When Pb substituting for Al in Y3Zn9Al2 (space group C2/m) (1 in 4) is calculated with HSE06 (remark: doubtful: it includes the strain energy of another functional's geometry), the substitution energy is 0.55 eV.